formula, space group, functional, result
orthorhombic CeScSi3, "Cmcm, No. 63", DFT-r2SCAN, product of resistivity and electron mean free path along the least favourable axis 48.7 ×10⁻¹⁶ Ω m²
tetragonal KPt4Ge4, "I422, No. 97", DFT-r2SCAN, absorption cross section per unit volume of a small sphere in water from 400 to 700 nm 11 μm²/μm³; absorption cross section per unit volume of a small sphere in water from 700 to 1350 nm 4.2 μm²/μm³
NiPt3O8, R-3m, r2SCAN+rVV10, hole effective mass mh* in the (001) plane 3.7 m₀; mh* along c 13 m₀
tetragonal Ti2PdZn, "I4/mmm, No. 139", DFT-r2SCAN, spectral reflectance R(λ) at 450 nm 48 %; spectral reflectance R(λ) at 550 nm 50 %; spectral reflectance R(λ) at 633 nm 51 %; spectral reflectance R(λ) at 650 nm 51 %